DFT results

4H-SiC in P63mc (-1% uniaxial strain along [11-20]) was studied in MACE-MPA-0 (machine-learned potential), where its lowest zone-center optical phonon frequency (negative if imaginary) equals 184.3 cm^-1.

Within RPBE, trigonal ordered Cd0.75Mg0.25S0.5Se0.5 in #156 is found to have a lowest zone-center optical phonon frequency (negative if imaginary) of 30.89 cm^-1.

Within revPBE, NiAg in P-6m2 is found to have a lowest zone-center optical phonon frequency (negative if imaginary) of 95.45 cm^-1.

YSc4InN6 in Cm (+2.4% shear strain between [010] and [001]) was studied in r2SCAN, where its lowest zone-center optical phonon frequency (negative if imaginary) equals 119.8 cm^-1, its orientationally averaged electronic relative permittivity εr,∞ equals 8.782 and its n∞ (orientational average) equals 2.963.

Within GFN1-xTB (tight binding), trigonal WSSe in #164 (+0.75% strain applied along the [11-20] axis) is found to have a lowest zone-center optical phonon frequency (negative if imaginary) of 22.99 cm^-1.

Within PET-OMat-S (machine-learned potential), monoclinic Li4YNbN4 in #10 is found to have a lowest zone-center optical phonon frequency (negative if imaginary) of -227.8 cm^-1.

Within PBEsol, orthorhombic TaWAs2 in #25 ((100) in-plane biaxial strain of -3.6%) is found to have a lowest zone-center optical phonon frequency (negative if imaginary) of 72.22 cm^-1.

Within MACE-MPA-0 (machine-learned potential), monoclinic TiNbO4 in #4 is found to have a lowest zone-center optical phonon frequency (negative if imaginary) of 97.60 cm^-1.

A free-standing 2D crystal of SnSe was studied in PET-OMat-S (machine-learned potential), where its lowest zone-center optical phonon frequency (negative if imaginary) equals 45.30 cm^-1.

CsKHfF6 in P3m1 was studied in PBEsol, where its lowest zone-center optical phonon frequency (negative if imaginary) equals -39.57 cm^-1 and its orientationally averaged electronic relative permittivity εr,∞ equals 2.227.

Sn3Si5 in P-43m was studied in LDA, where its lowest zone-center optical phonon frequency (negative if imaginary) equals 66.59 cm^-1.

chalcopyrite AgInSe2 in I-42d was studied in PBE, where its lowest zone-center optical phonon frequency (negative if imaginary) equals 28.13 cm^-1.

Within MACE-MPA-0 (machine-learned potential), orthorhombic HfW3S4O4 in #65 (remark: doubtful: it relaxed to a cell whose proportions differ from the given one's by over 8%) is found to have a lowest zone-center optical phonon frequency (negative if imaginary) of 44.26 cm^-1.

Within PBEsol, cubic Zn3GaN in #221 is found to have a lowest zone-center optical phonon frequency (negative if imaginary) of -96.26 cm^-1.

Pb2SnS3 in Immm was studied in PBEsol, where its lowest zone-center optical phonon frequency (negative if imaginary) equals -55.06 cm^-1.

cubic ordered Mg0.75Cd0.25S in #215 ((111) in-plane biaxial strain of -1.5%) was studied in PBEsol, where its lowest zone-center optical phonon frequency (negative if imaginary) equals 76.15 cm^-1, its orientationally averaged electronic relative permittivity εr,∞ equals 4.572, its n∞ (orientational average) equals 2.138 and its optical birefringence (extraordinary minus ordinary) equals 0.011.

A sheet of AgBP2S6 was studied in r²SCAN+rVV10, where its lowest zone-center optical phonon frequency (negative if imaginary) equals 44.55 cm^-1.

trigonal TiNbWN3 in #156 was studied in SevenNet-0 (machine-learned potential), where its lowest zone-center optical phonon frequency (negative if imaginary) equals 85.29 cm^-1.

hexagonal Li3P ((0001) in-plane biaxial strain of +3%) was studied in PBE+D3, where its lowest zone-center optical phonon frequency (negative if imaginary) equals 121.1 cm^-1.

cubic Pb2CaMoO6 in #225 (cell parameters taken from Ba2CaMoO6) was studied in SevenNet-0 (machine-learned potential), where its lowest zone-center optical phonon frequency (negative if imaginary) equals -186.7 cm^-1.

Within MACE-MPA-0 (machine-learned potential), tetragonal ordered K0.5Na0.5GaTe2 in #97 (+1% strain applied along the [110] axis) is found to have a lowest zone-center optical phonon frequency (negative if imaginary) of 28.11 cm^-1.

Within GFN1-xTB (tight binding), monoclinic TiMo2SnSe8 in #12 (remark: doubtful: it relaxed to a cell whose proportions differ from the given one's by over 8%) is found to have a lowest zone-center optical phonon frequency (negative if imaginary) of -81.26 cm^-1.

tetragonal RuCoNiSi6 in #107 was studied in SevenNet-0 (machine-learned potential), where its lowest zone-center optical phonon frequency (negative if imaginary) equals 58.24 cm^-1.

rhombohedral ordered Mg0.5Zn0.5O in #166 (-1.5% strain applied along the [11-20] axis) was studied in PBEsol, where its lowest zone-center optical phonon frequency (negative if imaginary) equals 106.8 cm^-1, its orientationally averaged electronic relative permittivity εr,∞ equals 4.092 and its n∞ (orientational average) equals 2.023.